Simulation summary

Within HSE, Mo₂O₆Ta (P4₂nm, #102) is found to have a calculated band-gap energy of 1.1 eV.

Within r²SCAN, C₂Ni₂Sr (Pm, #6) is found to have a maximum local magnetic moment of 0.83 μ_B and a Fermi-level spin polarization magnitude of 63 %.

Within r²SCAN, AgO₈P₂Zn₂ (I4cm, #108) is found to have a formation energy of -1.9 eV atom⁻¹.

Within r²SCAN, B₂MoO₆Sc (C2/c, #15) is found to have a bulk modulus of 187 GPa.

Fe₂GaIn₃O₉ (Cmcm, #63) was studied in r2SCAN+U, where its mass density equals 6.33 g/cc and its energy above the lowest-energy combination of other phases equals 9 meV per atom.

Within r2SCAN+U, nickel ferrite (NiFe₂O₄) (Imma, #74) is found to have a formation energy of -1.6 eV atom⁻¹. In the lab, NiFe2O4 (cubic, Fd-3m) shows a formation enthalpy of -1077 kJ/mol.

Nb₂O₅Sr₂ (P4/mmm, #123) was studied in r²SCAN, where its maximum local magnetic moment equals 0.31 μ_B, its J_s equals 0.00 T, its Fermi-level spin polarization magnitude equals 0.00 % and its E(lowest non-FM order) − E(FM) equals -5 meV per magnetic atom.

Within r²SCAN, Mo₅Si₂ (I4₁/amd, #141) is found to have a volume of 15 Å³/atom.